DFT results

## AlMoO7P (P213)
r²SCAN+rVV10 results
volume per atom: 14 Å³ per atom